DFT results

Formula; Symmetry; Theory; Remark; Result
cesium hexafluorohafnate (Cs₂HfF₆); P-3m1, #164; r²SCAN with HSE06 band edges; only lower bounds; "p-type doping limit above the VBM 0.98 eV; depth of the n-type pinning level below EC 0.60 eV"
Sr3GaN3; P63/m; r²SCAN with HSE06 band edges; -; "p-type doping limit above the VBM 1.01 eV; depth of the n-type pinning level below EC -1.36 eV"
perovskite strontium hafnium sulfide; Pnma, #62; r²SCAN with HSE06 band edges; -; "p-type doping limit above the VBM 0.32 eV; depth of the n-type pinning level below EC -0.50 eV"
rhombohedral silver bismuth selenide; -; r²SCAN with HSE06 band edges; -; "p-type doping limit above the VBM 0.02 eV; depth of the n-type pinning level below EC 0.32 eV"
BGeLiO₄; I-4, #82; r²SCAN with HSE06 band edges; only lower bounds; "p-type doping limit above the VBM 2.30 eV; depth of the n-type pinning level below EC 1.53 eV"
Ba₂LaO₆Ta; P2₁/c, #14; r²SCAN with HSE06 band edges; only lower bounds; "p-type doping limit above the VBM 1.17 eV; depth of the n-type pinning level below EC 0.26 eV"
NZP-type rubidium zirconium phosphate; -; r²SCAN with HSE06 band edges; -; "p-type doping limit above the VBM 0.98 eV; depth of the n-type pinning level below EC 1.15 eV"
CsH₃Mg; R-3m, #166; r²SCAN with HSE06 band edges; -; "p-type doping limit above the VBM 1.95 eV; depth of the n-type pinning level below EC -0.10 eV"
alpha-bismuth tetratitanate; -; r²SCAN with HSE06 band edges; -; "p-type doping limit above the VBM 1.33 eV; depth of the n-type pinning level below EC 0.56 eV"
HgP₂; Pna2₁, #33; r²SCAN with HSE06 band edges; -; "p-type doping limit above the VBM -0.23 eV; depth of the n-type pinning level below EC 0.48 eV"
Pb2(SO4)F2; C2/c; r²SCAN with HSE06 band edges; -; p-type doping limit above the VBM 0.79 eV
BaPr2Sc2O7; P42/mnm; r²SCAN with HSE06 band edges; only lower bounds; "p-type doping limit above the VBM 0.83 eV; depth of the n-type pinning level below EC 0.12 eV"
CdS₅Zn₄; P3m1, #156; r²SCAN with HSE06 band edges; only lower bounds; "p-type doping limit above the VBM -0.51 eV; depth of the n-type pinning level below EC 0.15 eV"
BaMgO₂; P4/nmm, #129; r²SCAN with HSE06 band edges; only lower bounds; "p-type doping limit above the VBM 0.50 eV; depth of the n-type pinning level below EC -0.49 eV"
DyRbS₂; R-3m, #166; r²SCAN+rVV10 with HSE06 band edges; -; "p-type doping limit above the VBM -0.15 eV; depth of the n-type pinning level below EC -0.93 eV"
BaO₃Sr₂; Immm, #71; r²SCAN with HSE06 band edges; only lower bounds; "p-type doping limit above the VBM 0.06 eV; depth of the n-type pinning level below EC -0.37 eV"
CdMg₄S₅; I-4m2, #119; r²SCAN with HSE06 band edges; -; "p-type doping limit above the VBM 0.35 eV; depth of the n-type pinning level below EC -0.09 eV"
Bi₂O₉Si₃; P6₃/m, #176; r²SCAN with HSE06 band edges; -; "p-type doping limit above the VBM 0.70 eV; depth of the n-type pinning level below EC 0.76 eV"
tetragonal strontium titanate; -; r²SCAN with HSE06 band edges; By its imaginary polar vibration the perfect crystal would distort at 0 K, and these numbers are for the undistorted form; "p-type doping limit above the VBM 1.07 eV; depth of the n-type pinning level below EC -1.17 eV"
AlGa₃O₆; R-3, #148; r²SCAN with HSE06 band edges; -; "p-type doping limit above the VBM 1.38 eV; depth of the n-type pinning level below EC 0.28 eV"
BaHfO₉Si₃; P-6c2, #188; r²SCAN with HSE06 band edges; -; "p-type doping limit above the VBM 1.22 eV; depth of the n-type pinning level below EC 0.63 eV"
α-molybdenum trioxide; Pnma, #62; r²SCAN+rVV10 with HSE06 band edges; -; p-type doping limit above the VBM 1.20 eV
GeN₄SiZn₂; I-4, #82; r²SCAN with HSE06 band edges; -; "p-type doping limit above the VBM 1.44 eV; depth of the n-type pinning level below EC 0.46 eV"
Zn3GaAlSe6; R3; r²SCAN with HSE06 band edges; -; "p-type doping limit above the VBM 0.69 eV; depth of the n-type pinning level below EC 0.88 eV"
Ag2CdSnS4; I-42m; r²SCAN+rVV10 with HSE06 band edges; -; "p-type doping limit above the VBM 0.37 eV; depth of the n-type pinning level below EC 0.18 eV"
CuLa₃S₇Si; P6₃, #173; r²SCAN with HSE06 band edges; only lower bounds; "p-type doping limit above the VBM -0.05 eV; depth of the n-type pinning level below EC 0.34 eV"
garnet-type Ca₃O₁₂Te₂Zn₃; -; r²SCAN with HSE06 band edges; -; "p-type doping limit above the VBM 0.88 eV; depth of the n-type pinning level below EC -0.15 eV"
trigonal tellurium; P3₁21, #152; r²SCAN+rVV10 with HSE06 band edges; -; "p-type doping limit above the VBM -0.62 eV; depth of the n-type pinning level below EC -0.13 eV"
GaO; P41212; r²SCAN with HSE06 band edges; -; "p-type doping limit above the VBM 0.84 eV; depth of the n-type pinning level below EC 0.84 eV"
wurtz-stannite CdLi₂S₄Sn; -; r²SCAN with HSE06 band edges; -; "p-type doping limit above the VBM 0.99 eV; depth of the n-type pinning level below EC 0.57 eV"
AsGePZn; Cc, #9; r²SCAN with HSE06 band edges; -; "p-type doping limit above the VBM -0.26 eV; depth of the n-type pinning level below EC 0.44 eV"
BeCN2; I-4m2; r²SCAN with HSE06 band edges; -; "p-type doping limit above the VBM 0.63 eV; depth of the n-type pinning level below EC 1.51 eV"